DFT results

According to GGA-PBEsol, rutile-structured TiO2 with 2 aluminum substituted for titanium and 1 missing oxygen atom per 16 formula units (lowest arrangement found, (100) film at 0% biaxial strain, space group Cm, the ideal rutile cell's axes, single domain at 0 K and fixed strain) (remark: the same calculation in r2SCAN+rVV10 missed its lab check; functionals give different space groups; r2SCAN+rVV10 missed a lab check of how strain shifts anatase's soft mode; undoped rutile TiO2 comes out much too soft) has a field-induced polarization perpendicular to the film at 1 MV/cm, for the softer field polarity of 9.63 μC/cm2 and a stored energy density U (E = 1 MV/cm, out of plane, softer polarity) of 4.68 J/cm³. According to DFT-LDA, the 4-formula-unit SrTiO3 perovskite supercell with 1 Hf substituted for Ti ((001) film at +2% biaxial strain, space group P1, pseudocubic axes a ≤ b, single domain at 0 K and fixed strain) (remark: the same calculation in r2SCAN+rVV10 missed its lab check; for one orientation of the dopants; seems to include a switch that may be irreversible; the cell is polar, so this may be a frozen ferroelectric's response; r2SCAN+rVV10 missed a lab check of how strain shifts anatase's soft mode; omits the quantum motion that keeps real SrTiO3 non-polar) has a field-induced polarization perpendicular to the film at 1 MV/cm, for the softer field polarity of 19.09 μC/cm2 and a stored energy density U (E = 1 MV/cm, out of plane, softer polarity) of 3.61 J/cm³. According to GGA-PBEsol, rutile-structured TiO2 with 1 magnesium substituted for titanium and 1 missing oxygen atom per 8 formula units (lowest arrangement found, (110) film at +2% biaxial strain, space group P1, the ideal rutile cell's axes a ≤ b, single domain at 0 K and fixed strain) (remark: the same calculation in r2SCAN+rVV10 missed its lab check; for one orientation of the dopants; the cell is polar, so this may be a frozen ferroelectric's response; r2SCAN+rVV10 missed a lab check of how strain shifts anatase's soft mode; undoped rutile TiO2 comes out much too soft) has a field-induced polarization perpendicular to the film at 1 MV/cm, for the softer field polarity of 4.42 μC/cm2 and a stored energy density U (E = 1 MV/cm, out of plane, softer polarity) of 2.20 J/cm³. At the DFT-LDA level, rutile-structured TiO2 with 2 aluminum substituted for titanium and 1 missing oxygen atom per 8 formula units (lowest arrangement found, (100) film at -2% biaxial strain, space group P1, the ideal rutile cell's axes, single domain at 0 K and fixed strain) (remark: the same calculation in r2SCAN+rVV10 missed its lab check; r2SCAN+rVV10 missed a lab check of how strain shifts anatase's soft mode; undoped rutile TiO2 comes out much too soft) shows a field-induced polarization perpendicular to the film at 1 MV/cm, for the softer field polarity of 3.22 μC/cm2 and a stored energy density U (E = 1 MV/cm, out of plane, softer polarity) of 1.66 J/cm³.